Calculated properties

Ag3SO4F in P-43m, uniaxial strain ε = -3% along [110] | SevenNet-l3i5 (machine-learned potential) (remark: without LO-TO splitting) | highest phonon wavenumber at q = 0 (without LO–TO splitting) 963 cm⁻¹